First-principles data

transition-state theory on HSE06-D3(BJ)//r2SCAN+rVV10 gives the reaction aniline → NHPh* + H* (by N-H scission, opening one of the surface's Si-N bonds) on (0001)-oriented β-Si3N4 surface functionalized with chlorine at 6.0 atoms/nm² and NH at 6.0 groups/nm² (cell footprint 1.50 nm², gas pressure set to 10 Pa) (remark: r2SCAN+rVV10 missed its lab check on sticking probabilities; a higher saddle may lie on the way; with estimated vibrations) a log10 of the rate constant of the reaction from the adsorbed state in s⁻¹ (250 °C) of -15.9.

transition-state theory on rev-vdW-DF2//r2SCAN+rVV10 predicts that the reaction ZnEt2 → ZnEt* + Et* (ZnEt2 = diethylzinc) on amorphous Al2O3 with 7.2 OH/nm² (cell footprint 1.11 nm², gas pressure set to 10 Pa) (remark: this method missed its lab check on sticking probabilities; a higher saddle may lie on the way; a lower path may exist; one patch of a glass that a learned potential made; other bonds change too; the slab has a lower form; with estimated vibrations) has a log10 of the rate constant of the reaction from the adsorbed state in s⁻¹ (250 °C) of -0.2.

transition-state theory on rev-vdW-DF2//r2SCAN+rVV10 predicts that the reaction [C7H17NO2Si]H* + HfCl4 → [C7H17NO2Si]HfCl3* + HCl at a full inhibitor layer of (3-aminopropyl)triethoxysilane (bound by APTES + H* → SiC7H18NO2* + C2H6O; 1.4 per nm²) on amorphous SiO2 with 4.1 OH/nm² (cell footprint 1.45 nm², gas pressure set to 10 Pa) (remark: not checked against measurements; from a constrained structure, not a true saddle; one patch of a glass that a learned potential made; the products lie above the transition state; the slab has a lower form; with estimated vibrations) has a log10 of the rate constant of the reaction from the adsorbed state in s⁻¹ (250 °C) of 4.3.